Simulation summary

r2SCAN predicts that TlLa2O2 (thallium lanthanum oxide) (I4/mmm, #139) has a mass density of 7.22 g cm⁻³, a ΔE vs. competing phases of -23 meV per atom and a cohesion energy of 5.79 eV per atom.